crystal & case & functional & remark & Zn 2p binding energy relative to the average for zinc in the defect-free film [eV] \\
\hline
low-density amorphous structure of InGaZnO4 at 5.24 grams per cubic centimetre & Zn atom (with a share of the trapped electrons; neighbours O at 1.91 and 2.03 Å; nearest metal Ga at 2.51 Å; 1.72 Å from the defect) at an O vacancy (charge 0; the missing O was bonded to 2 In, 1 Ga and 1 Zn; nearest metals Ga at 1.6 Å, Zn at 1.7 Å, In at 2.5 Å, In at 3.2 Å and Ga at 3.8 Å) & LAK ΔSCF on r2SCAN geometries & not checked against measurements; a learned potential made the glass & 0.13 \\